First-principles data

Task: estimate the r2SCAN+U result for NiGa2TeO6 (C2/c).
Answer: shear modulus 49.3 GPa, Young's modulus 130 GPa, Poisson ratio 0.32, density 5.91 g/cm³, hydrostatic bulk modulus 111 GPa and universal anisotropy index 1.1